At the DFT (r2SCAN) level, LaOs2Al2B (space group P4/mmm) shows a shear modulus of 108 GPa, a Young's modulus of 264 GPa, a Poisson ratio of 0.22, a density of 9.58 g/cm³, a hydrostatic bulk modulus of 151 GPa and a universal anisotropy index of 0.32.